Computed values

Within HISS, a (110) film of YSc2Cu (about 8 Å thick (on the ordered crystal's own axes), with Hf for the outermost Sc) (remark: doubtful) is found to have a work function of 3.8 eV. Within DFT-r2SCAN, the (101) face of Hf<sub>4</sub>CoBi<sub>2</sub> in I4/mcm (11.5 Å thick film) is found to have a work function of 3.5 eV. Within BLYP, the (10-10) face of Sr<sub>3</sub>AuIn<sub>3</sub>Ge<sub>2</sub> in P-62m (6.5 Å thick film) is found to have a work function of 2.1 eV. Within DFT-HSE06, the (100) surface of Ir3Co in Imm2 (5.4 Å film) (remark: doubtful) is found to have a work function of 5.0 eV.